DFT results

Task: estimate the DFT-PBEsol result for the Ta4MoCr (1 1 0) surface (space group #123) (film 8.9 angstroms in thickness).
Answer: work function 4.69 eV

Q: What does r2SCAN+D3(BJ) give for the Sc3CuZn3Si2 (10-10) surface (space group #189) (film 5.5 angstroms in thickness)?
A: The work function is 3.53 eV.

Q: What does hybrid DFT (HSE06) give for the Zr5Mo (1 0 1) surface (space group #123) (film 9.5 angstroms in thickness)?
A: The work function is 3.35 eV.

Task: estimate the hybrid DFT (HSE06) result for the Cr2Al3 (1 1 0) surface (space group #213) (film 9.1 angstroms in thickness).
Answer: work function 4.23 eV

Q: What does HSE12s give for a (100)-oriented film of WPd3 (thickness ≈ 9 Å, indexed as {0001} in the underlying hexagonal cell, Au substituted for the outermost Pd)?
A: The work function is 5.20 eV.

Q: What does DFT-PBEsol give for the Ni3Cu5In4 (10-10) surface (space group #164) (film 11.1 angstroms in thickness)?
A: The work function is 4.47 eV.

Task: estimate the r2SCAN+D3(BJ)-ATM+SOC result for the (110) surface of Ag9Cu (space group P4/m) (9.0 Å film).
Answer: work function 4.18 eV

Q: What does DFT (r2SCAN) give for the Ca2W2N5 (0 0 1) surface (space group #12) (film 5.7 angstroms in thickness)?
A: The work function is 2.32 eV.